Relaxed structures from a DFT study of W on Au's site at the 1/2⟨110⟩ 60° dislocation in Au (Fm-3m)

They can include metastable forms and reference structures, such as a clean host or a free molecule. Learned potentials proposed many of the starting structures, and made any amorphous part.

The defect in the dipole's cell (Au629W), relaxed in PBEsol with the first 423 atoms held:
630
Lattice="43.9403 0 -0.7218 1.2405 28.2963 0.7132 0 0 8.6613" pbc="T T T"
Au 20.598 1.246 -0.286
Au 27.482 3.318 -0.309
Au 32.586 3.256 -0.284
Au 22.343 3.484 -0.265
Au 42.462 10.467 -0.264
Au 44.093 12.923 -0.321
Au 37.706 3.279 -0.156
Au 29.203 5.614 -0.243
Au 34.266 5.583 -0.192
Au 24.117 5.735 -0.234
Au 30.933 7.942 -0.177
Au 25.957 8.037 -0.189
Au 40.888 8.031 -0.162
Au 41.219 1.049 -0.068
Au 39.33 5.637 -0.109
Au 35.922 7.942 -0.146
Au 42.842 3.41 -0.025
Au 19.93 20.302 0.224
Au 3.418 10.666 0.269
Au 1.867 8.208 0.388
Au 1.799 15.387 0.369
Au 20.11 27.293 0.397
Au 0.494 5.775 0.713
Au 44.384 24.811 0.692
Au 2.457 1.239 0.805
Au 4.097 3.591 0.917
Au 23.183 1.144 1.118
Au 7.662 1.351 1.085
Au 30.035 3.273 1.136
Au 18.012 1.334 1.193
Au 12.848 1.4 1.218
Au 35.143 3.259 1.212
Au 24.919 3.391 1.15
Au 19.751 3.582 1.217
Au 31.735 5.588 1.218
Au 26.666 5.664 1.198
Au 21.545 5.822 1.233
Au 5.761 5.899 1.224
Au 43.357 8.107 1.224
Au 40.011 10.398 1.245
Au 41.647 12.837 1.196
Au 43.294 15.285 1.17
Au 38.634 0.983 1.28
Au 9.334 3.659 1.262
Au 14.542 3.7 1.284
Au 36.798 5.597 1.295
Au 16.305 5.97 1.303
Au 33.429 7.931 1.283
Au 28.44 7.978 1.257
Au 38.409 7.977 1.301
Au 23.492 8.119 1.263
Au 18.646 8.322 1.307
Au 25.274 10.454 1.323
Au 43.805 1.14 1.448
Au 40.27 3.332 1.357
Au 41.872 5.698 1.374
Au 11.007 5.981 1.366
Au 9.122 8.33 1.445
Au 13.89 8.419 1.369
Au 20.42 10.669 1.357
Au 15.572 10.831 1.417
Au 22.11 13.006 1.426
Au 10.721 10.801 1.496
Au 12.356 13.234 1.533
Au 17.24 13.196 1.471
Au 18.917 15.545 1.533
Au 4.005 22.616 1.545
Au 2.067 27.171 1.468
Au 5.866 10.718 1.619
Au 7.485 13.149 1.627
Au 9.132 15.587 1.625
Au 14.023 15.634 1.564
Au 10.79 18.008 1.618
Au 15.715 18.008 1.606
Au 7.477 20.34 1.625
Au 12.456 20.394 1.639
Au 9.081 22.722 1.625
Au 5.604 24.982 1.56
Au 7.237 27.334 1.633
Au 4.296 8.295 1.67
Au 4.246 15.476 1.737
Au 5.88 17.917 1.686
Au 2.531 20.204 1.712
Au 17.445 20.357 1.665
Au 14.144 22.739 1.703
Au 19.211 22.674 1.725
Au 10.732 25.063 1.705
Au 0.971 10.565 1.813
Au 2.598 13.026 1.765
Au 0.98 17.745 1.847
Au 20.953 24.951 1.775
Au 15.841 25.058 1.786
Au 22.688 27.201 1.808
Au 12.407 27.382 1.825
Au 17.54 27.356 1.858
Au 43.414 27.073 2.108
Au 1.488 3.501 2.22
Au 3.093 5.848 2.314
Au 5.052 1.319 2.366
Au 20.598 1.246 2.601
Au 10.262 1.38 2.627
Au 27.482 3.318 2.578
Au 32.586 3.256 2.603
Au 22.343 3.484 2.622
Au 6.723 3.623 2.591
Au 29.203 5.614 2.644
Au 42.462 10.467 2.623
Au 44.093 12.923 2.566
Au 44.024 20.101 2.555
Au 15.429 1.388 2.66
Au 37.706 3.279 2.731
Au 11.938 3.695 2.737
Au 17.148 3.66 2.698
Au 34.266 5.583 2.695
Au 24.117 5.735 2.653
Au 18.942 5.908 2.709
Au 30.933 7.942 2.711
Au 35.922 7.942 2.741
Au 25.957 8.037 2.698
Au 40.888 8.031 2.725
Au 21.054 8.219 2.725
Au 41.219 1.049 2.819
Au 39.33 5.637 2.779
Au 8.383 5.939 2.796
Au 13.651 5.997 2.784
Au 11.514 8.386 2.846
Au 16.263 8.397 2.781
Au 22.843 10.556 2.78
Au 17.998 10.77 2.828
Au 42.842 3.41 2.863
Au 13.146 10.839 2.897
Au 19.678 13.114 2.891
Au 14.798 13.238 2.943
Au 1.439 22.538 2.922
Au 3.031 24.902 2.941
Au 6.713 8.3 2.967
Au 8.297 10.752 2.992
Au 9.92 13.196 3.019
Au 11.576 15.624 3.033
Au 16.472 15.608 2.99
Au 18.173 17.963 3.049
Au 6.548 22.679 3.028
Au 4.653 27.264 2.984
Au 5.044 13.1 3.134
Au 6.69 15.538 3.118
Au 8.333 17.971 3.086
Au 13.252 18.023 3.052
Au 4.998 20.283 3.091
Au 19.93 20.302 3.111
Au 9.963 20.378 3.069
Au 14.952 20.387 3.098
Au 11.613 22.74 3.112
Au 8.168 25.039 3.072
Au 3.418 10.666 3.156
Au 3.428 17.845 3.199
Au 16.676 22.719 3.165
Au 18.393 25.019 3.232
Au 13.289 25.069 3.204
Au 9.827 27.364 3.191
Au 1.867 8.208 3.275
Au 1.799 15.387 3.256
Au 20.11 27.293 3.284
Au 14.975 27.384 3.3
Au 0.494 5.775 3.6
Au 44.384 24.811 3.579
Au 2.457 1.239 3.692
Au 4.097 3.591 3.804
Au 23.183 1.144 4.005
Au 7.662 1.351 3.972
Au 30.035 3.273 4.023
Au 24.919 3.391 4.037
Au 18.012 1.334 4.08
Au 12.848 1.4 4.105
Au 35.143 3.259 4.099
Au 19.751 3.582 4.104
Au 9.334 3.659 4.149
Au 31.735 5.588 4.105
Au 26.666 5.664 4.085
Au 21.545 5.822 4.12
Au 5.761 5.899 4.111
Au 28.44 7.978 4.144
Au 43.357 8.107 4.111
Au 40.011 10.398 4.132
Au 41.647 12.837 4.083
Au 43.294 15.285 4.057
Au 38.634 0.983 4.167
Au 40.27 3.332 4.244
Au 14.542 3.7 4.171
Au 36.798 5.597 4.182
Au 16.305 5.97 4.191
Au 33.429 7.931 4.17
Au 38.409 7.977 4.188
Au 23.492 8.119 4.15
Au 18.646 8.322 4.194
Au 25.274 10.454 4.21
Au 20.42 10.669 4.245
Au 43.805 1.14 4.335
Au 41.872 5.698 4.261
Au 11.007 5.981 4.253
Au 9.122 8.33 4.332
Au 13.89 8.419 4.257
Au 15.572 10.831 4.304
Au 22.11 13.006 4.313
Au 10.721 10.801 4.383
Au 12.356 13.234 4.42
Au 17.24 13.196 4.358
Au 18.917 15.545 4.42
Au 4.005 22.616 4.433
Au 5.604 24.982 4.447
Au 2.067 27.171 4.355
Au 5.866 10.718 4.506
Au 7.485 13.149 4.514
Au 9.132 15.587 4.512
Au 14.023 15.634 4.451
Au 10.79 18.008 4.505
Au 15.715 18.008 4.493
Au 7.477 20.34 4.512
Au 12.456 20.394 4.526
Au 9.081 22.722 4.512
Au 7.237 27.334 4.52
Au 4.296 8.295 4.557
Au 4.246 15.476 4.624
Au 5.88 17.917 4.573
Au 2.531 20.204 4.599
Au 17.445 20.357 4.552
Au 14.144 22.739 4.59
Au 19.211 22.674 4.612
Au 10.732 25.063 4.592
Au 0.971 10.565 4.7
Au 2.598 13.026 4.652
Au 0.98 17.745 4.734
Au 20.953 24.951 4.662
Au 15.841 25.058 4.673
Au 22.688 27.201 4.695
Au 12.407 27.382 4.712
Au 17.54 27.356 4.746
Au 43.414 27.073 4.996
Au 1.488 3.501 5.107
Au 3.093 5.848 5.201
Au 5.052 1.319 5.253
Au 44.024 20.101 5.442
Au 20.598 1.246 5.488
Au 10.262 1.38 5.514
Au 15.429 1.388 5.547
Au 27.482 3.318 5.465
Au 32.586 3.256 5.49
Au 22.343 3.484 5.51
Au 6.723 3.623 5.478
Au 29.203 5.614 5.531
Au 24.117 5.735 5.54
Au 42.462 10.467 5.51
Au 44.093 12.923 5.453
Au 37.706 3.279 5.618
Au 11.938 3.695 5.624
Au 17.148 3.66 5.586
Au 34.266 5.583 5.582
Au 18.942 5.908 5.596
Au 30.933 7.942 5.598
Au 35.922 7.942 5.628
Au 25.957 8.037 5.586
Au 40.888 8.031 5.612
Au 21.054 8.219 5.612
Au 41.219 1.049 5.706
Au 39.33 5.637 5.666
Au 8.383 5.94 5.683
Au 13.651 5.997 5.671
Au 11.514 8.386 5.733
Au 16.263 8.397 5.668
Au 22.843 10.556 5.667
Au 17.998 10.77 5.715
Au 42.842 3.41 5.75
Au 13.145 10.839 5.784
Au 19.678 13.114 5.778
Au 14.798 13.238 5.83
Au 1.439 22.538 5.809
Au 3.031 24.902 5.828
Au 6.713 8.3 5.855
Au 8.297 10.752 5.879
Au 9.92 13.196 5.906
Au 11.576 15.624 5.92
Au 16.472 15.608 5.877
Au 13.252 18.023 5.939
Au 18.173 17.963 5.936
Au 6.548 22.679 5.916
Au 4.653 27.264 5.871
Au 3.418 10.666 6.043
Au 5.044 13.1 6.021
Au 6.69 15.538 6.005
Au 8.333 17.971 5.973
Au 4.998 20.283 5.978
Au 19.93 20.302 5.998
Au 9.963 20.378 5.956
Au 14.952 20.387 5.985
Au 11.613 22.74 5.999
Au 8.168 25.039 5.959
Au 1.799 15.387 6.143
Au 3.428 17.845 6.086
Au 16.676 22.719 6.052
Au 18.393 25.019 6.119
Au 13.289 25.069 6.091
Au 9.827 27.364 6.078
Au 1.867 8.208 6.162
Au 20.11 27.293 6.171
Au 14.975 27.384 6.187
Au 0.494 5.775 6.487
Au 44.384 24.811 6.466
Au 2.457 1.239 6.579
Au 4.097 3.591 6.692
Au 23.183 1.144 6.893
Au 7.662 1.351 6.859
Au 30.035 3.273 6.91
Au 24.919 3.391 6.925
Au 43.294 15.285 6.944
Au 18.012 1.334 6.968
Au 12.848 1.4 6.992
Au 35.143 3.259 6.987
Au 19.751 3.582 6.991
Au 9.334 3.659 7.037
Au 31.735 5.588 6.992
Au 26.666 5.664 6.973
Au 21.545 5.822 7.007
Au 5.761 5.899 6.998
Au 28.44 7.978 7.031
Au 23.492 8.119 7.038
Au 43.357 8.107 6.999
Au 40.011 10.398 7.019
Au 41.647 12.837 6.971
Au 38.634 0.983 7.053
Au 40.27 3.332 7.131
Au 14.542 3.7 7.058
Au 36.798 5.597 7.069
Au 41.872 5.698 7.149
Au 11.007 5.981 7.14
Au 16.305 5.97 7.078
Au 33.429 7.931 7.057
Au 38.409 7.977 7.075
Au 18.646 8.322 7.081
Au 13.89 8.419 7.144
Au 25.274 10.454 7.098
Au 20.42 10.669 7.131
Au 43.805 1.14 7.223
Au 9.122 8.33 7.219
Au 15.572 10.831 7.191
Au 22.11 13.006 7.2
Au 17.24 13.196 7.245
Au 2.067 27.171 7.242
Au 10.721 10.801 7.27
Au 12.356 13.234 7.307
Au 18.917 15.545 7.307
Au 14.023 15.634 7.338
Au 4.005 22.616 7.32
Au 5.604 24.982 7.334
Au 4.296 8.295 7.444
Au 5.866 10.718 7.393
Au 7.485 13.149 7.402
Au 9.132 15.587 7.399
Au 10.79 18.008 7.392
Au 15.715 18.008 7.38
Au 7.477 20.34 7.399
Au 12.456 20.394 7.413
Au 17.445 20.357 7.439
Au 9.081 22.722 7.399
Au 7.237 27.334 7.407
Au 2.598 13.026 7.539
Au 4.246 15.476 7.511
Au 5.88 17.917 7.461
Au 2.531 20.204 7.486
Au 14.144 22.739 7.477
Au 19.211 22.674 7.499
Au 20.953 24.951 7.549
Au 10.732 25.063 7.479
Au 0.971 10.565 7.586
Au 0.98 17.745 7.621
Au 15.841 25.058 7.56
Au 22.688 27.201 7.582
Au 12.407 27.382 7.599
Au 17.54 27.356 7.633
Au 43.414 27.073 7.883
Au 1.488 3.502 7.994
Au 5.052 1.319 8.14
Au 3.093 5.848 8.088
Au 44.024 20.101 8.33
Au 10.262 1.38 8.401
Au 15.429 1.388 8.434
Au 6.723 3.623 8.365
Au 11.938 3.695 8.511
Au 17.148 3.66 8.472
Au 18.942 5.908 8.483
Au 21.054 8.219 8.499
Au 8.383 5.939 8.569
Au 13.651 5.997 8.558
Au 11.514 8.386 8.62
Au 16.263 8.397 8.555
Au 22.843 10.556 8.554
Au 17.998 10.77 8.602
Au 6.713 8.3 8.741
Au 13.146 10.839 8.671
Au 19.678 13.114 8.665
Au 14.798 13.238 8.717
Au 1.439 22.538 8.695
Au 3.031 24.902 8.715
Au 8.297 10.752 8.766
Au 9.92 13.196 8.793
Au 11.576 15.624 8.807
Au 16.472 15.608 8.764
Au 13.252 18.023 8.826
Au 18.173 17.963 8.823
Au 9.963 20.378 8.843
Au 6.548 22.679 8.802
Au 8.168 25.039 8.846
Au 4.653 27.264 8.757
Au 5.044 13.1 8.908
Au 6.69 15.538 8.892
Au 8.333 17.971 8.86
Au 4.998 20.283 8.865
Au 14.952 20.387 8.872
Au 11.613 22.74 8.886
Au 16.676 22.719 8.939
Au 3.428 17.845 8.973
Au 18.393 25.019 9.006
Au 13.289 25.069 8.977
Au 9.827 27.364 8.965
Au 14.975 27.384 9.074
Au 30.899 0.942 -0.376
Au 25.765 1.05 -0.36
Au 36.043 0.955 -0.272
Au 37.557 10.346 -0.156
Au 39.201 12.778 -0.185
Au 40.847 15.214 -0.2
Au 42.472 17.647 -0.218
Au 32.636 10.306 -0.125
Au 27.72 10.378 -0.126
Au 29.422 12.735 -0.066
Au 34.314 12.702 -0.101
Au 35.974 15.117 -0.082
Au 37.606 17.565 -0.054
Au 24.543 12.895 -0.036
Au 31.096 15.108 -0.015
Au 26.221 15.235 0.034
Au 32.754 17.518 0.019
Au 39.173 20.02 -0.023
Au 21.355 15.452 0.074
Au 27.901 17.58 0.099
Au 23.052 17.79 0.143
Au 34.361 19.946 0.061
Au 29.668 19.953 0.122
Au 32.183 22.251 0.097
Au 37.503 22.383 0.147
Au 24.851 20.128 0.201
Au 26.907 22.437 0.216
Au 33.909 24.608 0.196
Au 28.711 24.684 0.225
Au 21.756 22.605 0.271
Au 39.151 24.7 0.337
Au 23.524 24.862 0.303
Au 30.449 26.93 0.264
Au 35.6 26.935 0.301
Au 25.273 27.101 0.323
Au 40.818 27.002 0.548
Au 42.771 22.47 0.582
Au 33.464 0.938 1.097
Au 28.337 0.978 1.062
Au 30.175 10.326 1.318
Au 35.099 10.313 1.309
Au 36.759 12.73 1.308
Au 38.409 15.166 1.307
Au 40.03 17.599 1.32
Au 41.596 20.024 1.272
Au 31.868 12.7 1.364
Au 26.978 12.798 1.392
Au 33.534 15.102 1.398
Au 35.173 17.527 1.433
Au 28.654 15.142 1.456
Au 23.787 15.342 1.499
Au 30.312 17.488 1.527
Au 32.019 19.88 1.519
Au 36.764 19.992 1.496
Au 25.478 17.681 1.565
Au 20.62 17.887 1.601
Au 27.267 20.027 1.618
Au 34.864 22.34 1.569
Au 29.521 22.366 1.629
Au 31.327 24.599 1.634
Au 22.395 20.221 1.656
Au 40.112 22.42 1.704
Au 24.315 22.522 1.694
Au 36.528 24.658 1.671
Au 26.109 24.768 1.709
Au 33.017 26.916 1.706
Au 27.859 27.01 1.729
Au 38.2 26.966 1.838
Au 41.771 24.729 1.991
Au 30.898 0.938 2.511
Au 25.765 1.052 2.527
Au 36.041 0.954 2.615
Au 37.556 10.347 2.731
Au 39.202 12.776 2.702
Au 40.849 15.213 2.687
Au 42.475 17.648 2.669
Au 32.637 10.306 2.761
Au 27.719 10.375 2.762
Au 29.421 12.727 2.824
Au 34.315 12.698 2.787
Au 35.967 15.128 2.8
Au 37.593 17.57 2.827
Au 24.541 12.894 2.851
Au 31.1 15.087 2.876
Au 26.218 15.232 2.922
Au 32.749 17.492 2.926
Au 39.185 20.02 2.862
Au 21.356 15.452 2.962
Au 27.89 17.578 2.987
Au 23.057 17.79 3.031
Au 29.661 19.936 3.026
Au 34.37 19.94 2.978
Au 32.212 22.303 3.02
Au 37.488 22.379 3.029
Au 24.834 20.127 3.084
Au 26.9 22.435 3.101
Au 33.917 24.617 3.079
Au 28.716 24.685 3.11
Au 30.443 26.942 3.149
Au 21.751 22.604 3.158
Au 39.144 24.696 3.223
Au 23.523 24.862 3.191
Au 35.599 26.935 3.189
Au 25.272 27.103 3.211
Au 40.814 26.999 3.434
Au 42.775 22.469 3.469
Au 33.463 0.938 3.986
Au 28.337 0.977 3.955
Au 30.174 10.325 4.206
Au 35.099 10.311 4.198
Au 36.758 12.735 4.192
Au 38.408 15.167 4.19
Au 40.027 17.6 4.201
Au 41.597 20.024 4.166
Au 31.869 12.695 4.253
Au 26.978 12.798 4.281
Au 28.654 15.144 4.344
Au 33.533 15.107 4.293
Au 35.172 17.526 4.328
Au 23.789 15.342 4.387
Au 30.317 17.489 4.39
Au 36.76 19.99 4.381
Au 25.479 17.683 4.458
Au 20.621 17.888 4.486
Au 32.01 19.894 4.478
Au 27.265 20.027 4.498
Au 34.866 22.342 4.458
Au 29.511 22.372 4.495
Au 31.327 24.601 4.522
Au 22.397 20.222 4.551
Au 40.116 22.42 4.587
Au 24.316 22.522 4.577
Au 36.528 24.658 4.56
Au 26.111 24.767 4.595
Au 33.016 26.914 4.596
Au 27.859 27.01 4.615
Au 38.201 26.965 4.725
Au 41.773 24.728 4.877
Au 30.899 0.94 5.397
Au 25.765 1.05 5.413
Au 36.044 0.954 5.502
Au 32.637 10.304 5.648
Au 37.557 10.348 5.617
Au 27.719 10.377 5.65
Au 39.202 12.779 5.589
Au 40.847 15.215 5.574
Au 42.471 17.648 5.556
Au 29.42 12.732 5.713
Au 34.313 12.703 5.67
Au 24.543 12.895 5.739
Au 35.974 15.12 5.685
Au 37.605 17.567 5.709
Au 39.171 20.02 5.747
Au 31.097 15.1 5.765
Au 26.223 15.236 5.811
Au 21.355 15.452 5.849
Au 32.751 17.521 5.836
Au 27.905 17.585 5.874
Au 23.053 17.789 5.919
Au 29.665 19.972 5.931
Au 34.355 19.955 5.895
Au 32.169 22.259 5.942
Au 37.502 22.382 5.912
Au 24.851 20.128 5.969
Au 26.906 22.437 5.99
Au 21.756 22.605 6.045
Au 33.909 24.607 5.961
Au 28.71 24.685 5.999
Au 30.447 26.931 6.035
Au 39.151 24.697 6.11
Au 23.526 24.861 6.077
Au 35.601 26.935 6.075
Au 25.273 27.101 6.098
Au 40.817 27.001 6.321
Au 42.775 22.468 6.357
Au 28.34 0.973 6.84
Au 33.464 0.939 6.873
Au 41.59 20.023 7.049
Au 30.175 10.327 7.092
Au 35.098 10.316 7.083
Au 31.868 12.697 7.139
Au 36.759 12.729 7.081
Au 38.407 15.167 7.08
Au 40.028 17.599 7.092
Au 26.979 12.803 7.167
Au 33.536 15.096 7.174
Au 28.665 15.168 7.23
Au 35.206 17.498 7.206
Au 23.789 15.342 7.274
Au 30.344 17.562 7.288
Au 25.478 17.681 7.341
W 32.008 19.866 7.327
Au 36.768 19.989 7.269
Au 34.904 22.363 7.346
Au 20.618 17.889 7.374
Au 27.26 20.028 7.39
Au 22.405 20.223 7.434
Au 29.539 22.386 7.399
Au 31.337 24.613 7.411
Au 36.535 24.665 7.448
Au 40.116 22.42 7.476
Au 24.319 22.521 7.466
Au 26.112 24.766 7.483
Au 33.025 26.919 7.483
Au 27.861 27.011 7.503
Au 38.204 26.966 7.612
Au 41.773 24.729 7.764
